LAK ΔSCF on r2SCAN geometries run on underdense amorphous InGaZnO4 of density 5.53 g/cm³, Zn atom (with a share of the trapped electrons; neighbours O at 2.01, 2.05 and 2.14 Å; nearest metal Ga at 2.42 Å; 3.24 Å from the defect) at interstitial H (charge -1; as a hydroxyl; nearest metals Zn at 2.4 Å, Zn at 2.6 Å, In at 2.8 Å, Zn at 3.2 Å and In at 3.3 Å) (remark: not checked against measurements; a learned potential made the glass; metals trap two of the electrons, and in HSE06 such forms are almost never as stable as charge +1; without the cell's charged background, about 0.2 eV higher per unit of positive charge) finished: core-electron binding energy shift ΔCEBE of Zn 2p from the Zn mean in the defect-free film = -0.03 eV